DFT results

OFR2 run on chromium diarsenide (space group Pnnm) (remark: not the ground state) finished: net magnetic moment = 0.67 μB per atom
DFT-PBEsol run on Zr4Cr3C2N5 (space group R3m) finished: net magnetic moment = 0.40 μB per atom
vdW-DF2 run on CrFe3PtNi (space group Pm) (remark: doubtful) finished: net magnetic moment = 0.87 μB per atom
vdW-DF2 run on MnFe3PtNi3 (space group Imm2) finished: net magnetic moment = 1.60 μB per atom
mBJ run on Ca3HfTiMnO9 (space group P3m1) finished: net magnetic moment = 0.20 μB per atom
r2SCAN+rVV10 run on Ni8Ga (space group I4/mmm) finished: net magnetic moment = 0.47 μB per atom
v2-sregTM run on manganese(III) sulfide (space group R-3c), (0001) in-plane biaxial strain of -1.5% finished: net magnetic moment = 0.00 μB per atom
DFT-r2SCAN run on BaLa2FeO6 (space group R-3), cell parameters taken from BaSc2FeO6 (remark: doubtful) finished: net magnetic moment = 0.20 μB per atom